Calculations on B2AsP [I-42d] with the study of doping limits (r2SCAN, against HSE06's band edges) yield a p-type doping limit above the valence-band top of -0.95 eV and a n-type doping limit below the conduction-band bottom of -0.34 eV.
With the study of doping limits (r2SCAN+rVV10, against HSE06's band edges), we obtain for CaY3MgInSe8 [Pmn21, No. 31] a p-type doping limit above the valence-band top of 1.19 eV, a n-type doping limit below the conduction-band bottom of 1.01 eV and a lower doping limit of 1.01 eV.